First-principles data

formula & symmetry & method & direct contribution to the absorption coefficient at 589 nm [per μm] & photovoltaic efficiency limit of a 0.5 μm film from direct optical transitions [%] \\
\hline
half-Heusler ZrRhSb & - & r2SCAN shifted to the HSE06 gap & 0.00 & 7.0 \\
MgMo2O4 & Fd-3m, cubic & r2SCAN+U shifted to the HSE06 gap & 0.00 & 5.1 \\
Ba2AmSnO6 & Fm-3m, cubic & r2SCAN shifted to the HSE06 gap & 0.00 & 7.3 \\
Cs2NiGeBr6 & Fm-3m & r2SCAN+U+rVV10 shifted to the HSE06 gap & 0.00 & 13.5 \\
Cs3NaV2Cl9 & C2/m, monoclinic & r2SCAN+U+rVV10 shifted to the HSE06 gap & 0.29 & 1.4 \\
NiGaCr4S8 & F-43m, cubic & r2SCAN shifted to the HSE06 gap & 21 & 29.3 \\
TiMnPtAl & F-43m & r2SCAN shifted to the HSE06 gap & 12 & 15.9 \\
MgTiIrGa & F-43m & r2SCAN shifted to the HSE06 gap & 17 & 24.4 \\
Ba2FeRuO6 & Fm-3m, cubic & r2SCAN+U shifted to the HSE06 gap & 0.00 & 10.5 \\
RhPTe & P213, cubic & r2SCAN shifted to the HSE06 gap & 14 & 19.9 \\
BaGe2 (barium digermanide) & P4332, cubic & r2SCAN shifted to the HSE06 gap & 65 & 12.1 \\
LiGdPdSn & F-43m, cubic & r2SCAN shifted to the HSE06 gap & 56 & 7.8 \\